Compound & Space group & Functional & Result \\
\hline
BaFe2O7Si2 & No. 14 & r2SCAN+U & NN Si–O separation 1.60 angstrom; NN Fe–O separation 1.98 angstrom; NN Ba–O separation 2.62 angstrom \\
FeGaNNi2 & No. 123 & r2SCAN meta-GGA & NN Ni–N separation 1.88 angstrom; NN Fe–N separation 1.89 angstrom; NN Fe–Ga separation 2.66 angstrom \\
MgRh & No. 12 & r2SCAN meta-GGA & closest Rh–Rh contact distance 2.65 angstrom; NN Mg–Rh separation 2.67 angstrom \\
Mg4Pd2Ga5 & P2/m & r2SCAN meta-GGA & NN Pd–Ga separation 2.56 angstrom; closest Ga–Ga contact distance 2.68 angstrom; NN Mg–Pd separation 2.69 angstrom \\
AsLaSe3 & No. 62 & r2SCAN meta-GGA & NN As–Se separation 2.49 angstrom; NN La–Se separation 3.10 angstrom \\
AlCa2 & No. 62 & r2SCAN meta-GGA & NN Ca–Al separation 3.17 angstrom \\
Ca11Sb10 & I4/mmm & r2SCAN+rVV10 & closest Sb–Sb contact distance 2.94 angstrom; NN Ca–Sb separation 2.95 angstrom \\
F8GeNi2 & No. 12 & r2SCAN+U & NN Ge–F separation 1.79 angstrom; NN Ni–F separation 1.97 angstrom \\
HfInNTi & No. 164 & r2SCAN meta-GGA & NN Ti–N separation 2.11 angstrom; NN Hf–N separation 2.23 angstrom; NN Ti–In separation 2.98 angstrom \\
H4Na2Ni & No. 139 & r2SCAN meta-GGA & NN Ni–H separation 1.51 angstrom; NN Na–H separation 2.42 angstrom \\
Ag2MgP2S6 & No. 15 & r2SCAN meta-GGA & NN P–S separation 2.04 angstrom; NN Ag–S separation 2.48 angstrom; NN Mg–S separation 2.60 angstrom \\
Ir3Ga & I4/mmm & r2SCAN meta-GGA & NN Ir–Ga separation 2.70 angstrom; closest Ir–Ir contact distance 2.70 angstrom \\